DFT results

r2SCAN run on Ba2CoO3 (Immm) (remark: doubtful) finished: largest spin moment on one atom = 1.458 μB
r2SCAN run on Pb6Se4S (C2) finished: volume = 30.1 Å³ per atom
HSE06 run on Sc2ZrN2 (Immm) finished: calculated band gap = 0.00 eV
r2SCAN run on HfSe (I41md), fixed HfS cell finished: lowest optical phonon at the zone centre (negative if imaginary) = 128.1 cm⁻¹
PET-OMat-S (machine-learned potential) run on Ti6N (P-31m), biaxial ε∥ = +0.5%, (0001) plane finished: volume = 15.6 Å³ per atom
MACE-MPA-0 (machine-learned potential) run on HfIr2 (Cmmm) finished: lowest optical phonon at the zone centre (negative if imaginary) = 68.73 cm⁻¹
SOGGA11 run on TiGe2 (I4/mmm) finished: lowest optical phonon at the zone centre (negative if imaginary) = 115.8 cm⁻¹
r2SCAN run on La2Ni3Ge (P-6m2), ε_biax = +1% in the (0001) plane, all other strains zero finished: mean distance to the nearest neighbour = 2.642 Å, shortest distance from La to its first shell of neighbours = 3.126 Å, longest distance from La to its first shell of neighbours = 3.193 Å
LDA run on BaZrF6 (Fm-3m) finished: shear modulus (Hill average) = 16.18 GPa, Young's modulus (Hill average) = 43.93 GPa, elastic constant C11 = 135.4 GPa, elastic constant C12 = 9.64 GPa, elastic constant C44 = 3.25 GPa
vdW-DF run on SrPbFeBiO6 (F-43m), fixed SrPbFeNbO6 cell finished: density of states within about 0.2 eV of the Fermi level = 0.185 states/eV per atom, spin polarisation near the Fermi level = 2.69 %, largest spin moment on one atom = 3.548 μB
MACE-MPA-0 (machine-learned potential) run on ScPd4ZnGa2 (P4/mmm) (remark: doubtful: it relaxed to a cell whose proportions differ from the given one's by over 8%) finished: volume = 15.5 Å³ per atom
PET-MAD-S 1.6 (machine-learned potential) run on ordered CsNa0.5Li0.5Se (P-4m2) finished: lowest optical phonon at the zone centre (negative if imaginary) = 48.23 cm⁻¹